We ran HSE06-D3(BJ)//r2SCAN+rVV10 with a CCSD(T) cluster correction on the reaction PH3(g) → PH2* + H* (dissociative adsorption) at two bonded surface atoms (bare Si and bare Si) on otherwise hydrogen-covered silicon (110) surface (1.25 nm² cell) (remark: not checked against measurements) and found that its adsorption energy before reaction (negative if bound) is -1.06 eV and its reaction energy (from the separated reactants to the product) is -2.46 eV.